DFT results

Compound	Symmetry	Case	Method	Remark	Result
MoCr3	Cmmm	+3% uniaxial strain along [010]	PBEsol	-	density of states within about 0.2 eV of the Fermi level 0.789 states/eV per atom; mean Fermi velocity 4.602 10⁵ m/s; energy relative to the unstrained cell 10.84 meV/atom; uniaxial stress, positive in tension 9.220 GPa
SnVS4	P2/m	under biaxial strain of +3% in the (100) plane	PBE+D3(BJ)	-	density of states within about 0.2 eV of the Fermi level 0.511 states/eV per atom; spin polarisation near the Fermi level 59.36 %; largest spin moment on one atom 0.865 μB; energy relative to the unstrained cell 15.50 meV/atom; mean in-plane stress, positive in tension 4.149 GPa
LaC6	Pm-3m	on the lattice of LaB6	r2SCAN	doubtful	density of states within about 0.2 eV of the Fermi level 0.363 states/eV per atom
CuIn2GeO6	P-6m2	+3% biaxial strain in the (11-20) plane, other dimensions held	PBEsol+D3(BJ)	doubtful	density of states within about 0.2 eV of the Fermi level 0.127 states/eV per atom; spin polarisation near the Fermi level -3.86 %